orthorhombic B4Ru6YZr [Pmmm, no. 47]
functional: r²SCAN
electrons per atom (filled shells, Y 4d): 1.9
band centre from the Fermi level (filled shells, Y 4d): -2.38 eV
electrons per atom (filled shells, Zr 4d): 2.8
band centre from the Fermi level (filled shells, Zr 4d): -2.27 eV
electrons per atom (filled shells, Ru 4d): 7.2
band centre from the Fermi level (filled shells, Ru 4d): -2.81 eV

tetragonal GeMg2Ru5Si2 [P4/mbm, no. 127]
functional: r²SCAN
electrons per atom (filled shells, Si 3p): 2.7
band centre from the Fermi level (filled shells, Si 3p): -4.34 eV